DFT results

monoclinic Sr5H2Si2O8(001) (P21/c, monoclinic) was studied in r2SCAN, where its surface formation energy equals 0.78 J/m2. Within r2SCAN, the (10-11) surface of Ta36InSi17C18 (P-6m2) is found to have a surface formation energy of 2.35 J/m2. tetragonal ZrMg2O4(112) (P4122, tetragonal) was studied in r2SCAN, where its surface formation energy equals 1.56 J/m2. Within r2SCAN, the (100) surface of W3Al (Pm-3n) is found to have a surface formation energy of 3.22 J/m2. The (203) surface of Co3BeAl2 (P4/mmm) (no spin) was studied in r2SCAN, where its surface formation energy equals 2.91 J/m2. Within r2SCAN, orthorhombic Mo2Hf3Si4(031) (P212121, orthorhombic) is found to have a surface formation energy of 2.10 J/m2. The (110) surface of cubic SrVO3 (Pm-3m) was studied in r2SCAN, where its surface formation energy equals 1.32 J/m2. Within r2SCAN, the (331) surface of LiMgPtAl (F-43m) is found to have a surface formation energy of 1.18 J/m2. Within r2SCAN, the (112) surface of LiLa2NbO6 (P21/c) (remark: perhaps lowered by a distortion) is found to have a surface formation energy of 0.98 J/m2. A (111) slab of cubic bismuth oxide (Bi2O3) (I213, cubic) was studied in r2SCAN (remark: perhaps lowered by a distortion), where its surface formation energy equals 0.40 J/m2. Within r2SCAN, the (010) surface of Mg11GaSe8S4 (P1) is found to have a surface formation energy of 0.53 J/m2. NiAs-type nickel bismuthide(10-11) (treated as non-magnetic) was studied in r2SCAN, where its surface formation energy equals 0.83 J/m2. Within r2SCAN, triclinic TaLi6Sb17O48(011) (P1, triclinic) (remark: may be polar) is found to have a surface formation energy of 1.67 J/m2. Within r2SCAN, monoclinic HfGaLaCaO6(102) (Pc, monoclinic) is found to have a surface formation energy of 1.48 J/m2. orthorhombic Zr2PdZn11Ba12S28(111) (Fmm2, orthorhombic) was studied in r2SCAN, where its surface formation energy equals 0.58 J/m2. Within r²SCAN+rVV10, the (102) surface of CuBe2InTe4 (I-42m) is found to have a surface formation energy of 0.50 J/m2.